DFT results

Nb2Mo2AlC3 (#194), Cd-on-Al substitution (Cd_Al), doped with 16.7% cadmium by DFT (PBEsol) => average DOS within approximately ±0.4 eV of the Fermi level 0.438 states/eV per atom
ZrPdAg (#129), vanadium-on-Zr substitution, 1 out of 8 by SevenNet-l3i5 (machine-learned potential) => energy of substitution 1.25 eV